Simulation summary

[PBEsol] trigonal Ta2NbC3 [P-3m1, trigonal]: lowest optical phonon at the zone centre (negative if imaginary) = 109.4 cm⁻¹
[r2SCAN] wurtzite AlN [P6_3mc, hexagonal], Cd_Al defect, 1 of 36 replaced: net spin moment of the cell = 1 μB, largest spin moment on one atom = 0.168 μB
[PET-OMat-S (machine-learned potential)] Ag2Ti2SiGe [Pmn21], (100) surface, 7.6 Å film: surface energy = 1.51 J/m2
[SevenNet-0 (machine-learned potential)] hexagonal MoNbS4 [P-6m2, hexagonal], neutral Va_S defect (next to 3 Nb), supercell size: 24 atoms, reference: pure elements (remark: doubtful: it includes the strain energy of another functional's geometry): formation energy = 2.09 eV
[PET-OMAD-S (machine-learned potential)] orthorhombic Li3Ag3Sn2 [Pmmm, orthorhombic]: shear modulus (Hill average) = 20.10 GPa, Young's modulus (Hill average) = 52.20 GPa, Poisson's ratio (Hill average) = 0.299
[SevenNet-l3i5 (machine-learned potential)] rhombohedral WMoS3Se [R3m, rhombohedral], Br_Se defect, (0001) biaxial strain ε_∥ = -1.5% (ordered-cell indexing), 1 of 4 sublattice sites (remark: doubtful: it includes the strain energy of another functional's geometry): substitution energy = 0.65 eV
[PBEsol] hexagonal Rb3Sb (remark: doubtful: the gap is so narrow that the bands may be crossed or inverted): calculated smallest direct gap = 0.245 eV [experiment: Rb3Sb (cubic, Li3Bi type, Fm-3m): band gap = 1.0 eV (p-type)]
[r2SCAN] MgHgZnTe3 [P3m1], (11-20) surface, 9.0 Å film: electron affinity = 3.76 eV